Formula	Theory	Remark	Result
tetragonal Cu2WS4 (001) with an orthorhombic MoO3 (100) overlayer	r2SCAN+rVV10	-	work per unit area to separate the interface into two free surfaces 0.314 J/m²; shortest interatomic distance across the interface 3.25 Å; interface dipole Δ 1.01 eV
P6422 TaSi2(0001) on Fm-3m Cu(111), fit 2	r2SCAN+rVV10	-	work per unit area to separate the interface into two free surfaces 3.28 J/m²; shortest interatomic distance across the interface 2.30 Å; V_CPD -0.874 eV
orthorhombic Hf3AlN (001) with a cubic Na (110) overlayer	r2SCAN+rVV10	-	work per unit area to separate the interface into two free surfaces 1.13 J/m²; shortest interatomic distance across the interface 3.08 Å; V_CPD -1.07 eV
cubic AuZn (110) with a monoclinic TaTe2 (20-1) overlayer	r2SCAN+rVV10	-	work per unit area to separate the interface into two free surfaces 0.801 J/m²; shortest interatomic distance across the interface 2.76 Å; V_CPD 0.0649 eV
cubic Sr3BiN (110) with a rhombohedral NaNO3 (10-11) overlayer	r2SCAN+rVV10	-	work per unit area to separate the interface into two free surfaces 0.707 J/m²; shortest interatomic distance across the interface 2.27 Å; interface dipole Δ 1.05 eV
hexagonal WSe2 (0001) with a tetragonal AgInSe2 (110) overlayer	r2SCAN+rVV10	-	work per unit area to separate the interface into two free surfaces 0.228 J/m²; shortest interatomic distance across the interface 3.28 Å; interface dipole Δ 0.0769 eV
trigonal MgBe2N2 (0001) with a cubic Nb3Sn (111) overlayer	r2SCAN+rVV10	this method failed a lab check: work of separation	work per unit area to separate the interface into two free surfaces 1.64 J/m²
orthorhombic GdAlO3 (001) with a cubic CdSe (110) overlayer	r2SCAN+rVV10	-	work per unit area to separate the interface into two free surfaces 0.657 J/m²; shortest interatomic distance across the interface 2.20 Å; interface dipole Δ 0.489 eV